First-principles data

HfZnAs2 (I-42d), (100) surface, slab: large; the study of adsorption in HSE06+D4 (starting from r2SCAN's structures); adsorption energy E_ads of CO calculated using HSE06 with the D4 dispersion correction: -1.12 eV